r2SCAN meta-GGA run on HgTl2ClF [I-4m2] (remark: doubtful: the cell and its end members may not have kept one structure) finished: mixing energy relative to HgTl2F2 and HgTl2Cl2 in the I4/mmm structure = 99.62 meV/atom
DFT (PBEsol) run on IrCuAl4 [I422] finished: average volume per atom = 15.0 Å³/atom
r2SCAN+D3(BJ)-ATM run on SrVP2O8 [C2/m] finished: average volume per atom = 12.5 Å³/atom
r2SCAN+D3(BJ) run on YBO2Se [Cmc2_1] finished: ε_s = 9.3
MACE-MPA-0 (machine-learned potential) run on LuZr3N4 [Cmmm] finished: average volume per atom = 12.3 Å³/atom
DFT (PBEsol) run on ordered In0.5Al0.5P0.75Sb0.25 [R3m], biaxial ε_∥ = +2%, (11-20) plane finished: frequency of the lowest Γ-point optical mode (negative values denote imaginary frequencies) = 42.69 cm-1
SevenNet-0 (machine-learned potential) run on Hf4SiP [I422] (remark: without LO-TO splitting) finished: top zone-centre optical mode = 331 cm-1
HISS run on AgGaCl3Br [P1], +1% [100] uniaxial strain (remark: without LO-TO splitting) finished: top zone-centre optical mode = 374 cm-1
SevenNet-0 (machine-learned potential) run on Ru4Cu3NiP4 [P-43m] finished: G_Hill = 34.16 GPa, VRH-averaged elastic modulus E = 96.73 GPa, C11 = 253.0 GPa, C12 = 160.4 GPa, C44 = 27.83 GPa, isotropic Poisson ratio (VRH) = 0.416
DFT (PBEsol) run on LaFe2C2 [I4/mmm], +4.5% biaxial strain in the (001) plane, other dimensions held finished: mean density of states in a window of roughly ±0.2 eV centred on E_F = 0.601 states/eV per atom, strain energy per atom = 56.68 meV/atom, average of the two in-plane principal stresses (tension taken as positive) = 16.06 GPa
PET-OMat-S (machine-learned potential) run on CaGe2Te3 [Immm] finished: ΔH_f = -0.56 eV per atom
DFT (PBEsol) run on Y4AuZn [P4/mmm] finished: average volume per atom = 25.5 Å³/atom
r2SCAN meta-GGA run on hafnium orthosilicate [P2_1/m] finished: avg. NN distance at the Si site (7 neighbors) = 2.032 Å
DFT (PBEsol) run on ScPtAg [I4mm] finished: incompressibility = 133 GPa
Tersoff (force field) run on ordered Ge0.25Si0.75 [P3m1], biaxial ε_∥ = +1.2%, (0001) plane finished: average volume per atom = 21.0 Å³/atom
B3PW91 run on ordered Mg0.2Zn0.8Se [I-4] finished: theoretical band gap = 2.90 eV
DFT (PBEsol) run on ZrAl [Cmcm], same cell size and shape as ZrSi (remark: without LO-TO splitting) finished: top zone-centre optical mode = 472 cm-1
r2SCAN meta-GGA run on ordered CuIn0.5Ga0.5Te2 [I-4], 8 GPa finished: unit-cell parameter a = 5.898 Å, lattice constant c = 11.79 Å, crystal density = 6.654 g/cm^3, nearest-neighbor distance averaged over all atoms = 2.513 Å, avg. NN distance at the Cu site (4 neighbors) = 2.475 Å
HSE06 hybrid DFT run on ordered In0.5Al0.25Ga0.25Se [I-42m] finished: ΔH_f = -0.71 eV per atom
DFT-LDA run on RbCuAg2TeSe [Cm] finished: incompressibility = 20 GPa
rMS-RPBEl run on Ti2HfC3 [Immm] finished: ΔH_f = -0.90 eV per atom
MACE-MPA-0 (machine-learned potential) run on HfSn3Zr4O2 [Fmmm] (remark: without LO-TO splitting) finished: top zone-centre optical mode = 515 cm-1
r2SCAN+D3(BJ) run on Bi3SbSSeTe4 [Cm] finished: avg. distance from Sb to its 6 NNs = 2.954 Å, avg. distance from Bi to its 6 NNs = 3.108 Å
r2SCAN meta-GGA run on AuCuGa2O4 [P-6m2], 4 GPa finished: theoretical band gap = 0.73 eV
LAK run on ScInAl2O6 [P-3m1] finished: hole effective mass (harmonic mean over directions) = 1.633 mₑ
MS-B86bl run on AuInSn [P4_2/mmc] finished: average volume per atom = 24.3 Å³/atom
PET-OMat-S (machine-learned potential) run on RbBiS2 [R3m] finished: ΔH_f = -0.76 eV per atom
r2SCAN meta-GGA run on BaCu2Si [Pmmn] finished: ΔH_f = -0.29 eV per atom
optB86b-vdW run on Hf4AuGeC2 [P-6m2] finished: average volume per atom = 16.0 Å³/atom
r2SCAN meta-GGA run on MgScY [I4mm] (remark: doubtful: the average over energy may be far from the value at the Fermi level itself, and can even change the other way) finished: mean density of states in a window of roughly ±0.2 eV centred on E_F = 1.358 states/eV per atom, avg. Fermi velocity v_F = 1.970 10⁵ m/s
mBEEF run on L10 IrMn, strained +5.4% in shear between [110] and [001] finished: mean density of states in a window of roughly ±0.4 eV centred on E_F = 1.065 states/eV per atom, maximum site-projected spin moment = 3.194 μB, strain energy per atom = 19.15 meV/atom, tangential stress = 8.783 GPa
r2SCAN meta-GGA run on scandium(III) selenide [C2/m] finished: average volume per atom = 24.3 Å³/atom